{"compound": "Zn₂Ge₂AsP₃", "space_group": "C2", "method": "PBE", "mean atomic volume [Å³/atom]": 21.2}
{"compound": "In2Al2PAs3", "space_group": "Pmm2", "method": "HSE06", "theoretical band gap [eV]": 1.76}
{"compound": "MgMnGe", "space_group": "P4/nmm", "system": "(001) surface, 19.3 Å thin film", "method": "PBEsol", "remark": "doubtful", "spin polarization P close to the Fermi level [%]": -22.55}
{"compound": "SnBiSbTe₄", "space_group": "R3m", "system": "freestanding sheet, number of layers: 1", "method": "r2SCAN+rVV10", "remark": "doubtful", "E_vac − E_VBM [eV]": 5.10}
{"compound": "GaAlN2", "space_group": "P3m1", "system": "(11-20) surface, 9.4 Å film", "method": "PET-OMAD-S (machine-learned potential)", "specific surface energy [J/m²]": 2.08}
{"compound": "B₂NP", "system": "(112̄0)-oriented film, ~7 Å thick, indexed on the ordered crystal's axes, outermost P replaced by As", "method": "HSE06@PBE", "conduction band minimum below the vacuum level [eV]": 4.11}
{"compound": "Cs₂LiGaH₄F₂", "space_group": "C2/m", "method": "r2SCAN", "formation energy per atom [eV atom⁻¹]": -1.22}
{"compound": "Zn₈Se₃STe₄", "space_group": "I4̄m2", "method": "Stillinger-Weber (force field)", "mean atomic volume [Å³/atom]": 25.3}
{"compound": "CuCrS₂ (copper chromium disulfide)", "space_group": "R3m", "system": "neutral Cu vacancy, 28-atom host supercell", "method": "PBE+U", "remark": "doubtful: the moment doesn't fit the electron count, so bands are partly filled on this k-mesh", "total spin moment m_s of the cell [Bohr magnetons]": 20.15, "maximum local spin moment [Bohr magnetons]": 3.161}
{"compound": "Ni₃Al₄", "space_group": "C2/m", "system": "(001) surface, 18.6 Å thin film", "method": "RPBE", "theoretical band gap [eV]": 0.00}
{"compound": "MgCdZn2O4", "space_group": "Amm2", "method": "LDA", "theoretical band gap [eV]": 0.68}
{"compound": "LiBeAs", "space_group": "P4/nmm", "system": "(100) surface, 5.6 Å thin film", "method": "HSE06@PBE", "E_vac − E_VBM [eV]": 4.60}
{"compound": "TaNb₂N₃", "space_group": "Cm", "system": "(010) surface, 7.3 Å thin film", "method": "PET-OMAD-S (machine-learned potential)", "specific surface energy [J/m²]": 2.93}
{"compound": "In₃AlGa₂N₆", "space_group": "P31m", "system": "(101̄0) surface, 5.1 Å thin film", "method": "PBE", "mean nearest-neighbor separation [Å]": 1.945, "film thickness t from the outermost nuclear positions [Å]": 3.667, "min. internuclear distance [Å]": 1.867}
{"compound": "ordered Zr₀.₅Ti₀.₅Si", "space_group": "Pmn2₁", "system": "(110) surface, 9.7 Å thin film", "method": "PBE", "workfunction [eV]": 4.11}
{"compound": "Lu2AlGaO6", "space_group": "R3", "method": "PBE", "mean atomic volume [Å³/atom]": 11.1}
{"compound": "SnS2", "system": "neutral S vacancy in a sheet, 36-atom cell", "method": "r2SCAN", "remark": "doubtful", "conduction band minimum below the vacuum level [eV]": 5.17}
{"compound": "B3 magnesium monoxide", "system": "(110) surface, 8.2 Å thin film", "method": "PBEsol", "conduction band minimum below the vacuum level [eV]": 2.75, "experiment": "MgO (Fm-3m): electron affinity = 1 eV"}
{"compound": "PdPtTe2S2", "system": "sheet", "method": "HSE06@PBE", "E_vac − E_VBM [eV]": 5.66}
{"compound": "TiTa₂Nb₃N₆", "space_group": "P3m1", "system": "Cl replacing N (site 5 of 6), 16.7% Cl doping", "method": "LDA", "electronic DOS in a window of about ±0.4 eV centered on the Fermi energy [states/eV per atom]": 0.368}
{"compound": "ordered Mg₀.₅Zn₀.₅O", "space_group": "P4/mmm", "system": "(110) surface, 6.4 Å thin film", "method": "revPBE", "conduction band minimum below the vacuum level [eV]": 2.94}
{"compound": "SrCu₂Ga", "space_group": "R3̄m", "system": "(112̄0) surface, 8.4 Å thin film", "method": "r2SCAN", "electronic DOS in a window of about ±0.2 eV centered on the Fermi energy [states/eV per atom]": 0.608}
{"compound": "IrPtSi2", "system": "(100) film, about 7 Å thick (on the ordered crystal's own axes), with Ru for the outermost Ir", "method": "optB88-vdW", "workfunction [eV]": 4.97}
{"compound": "ordered Si₀.₅Ge₀.₅", "space_group": "Pm", "system": "neutral Ge vacancy (site 1 of 8), 32-atom host supercell", "method": "PBE", "theoretical energy gap between occupied and unoccupied states [eV]": 0.000}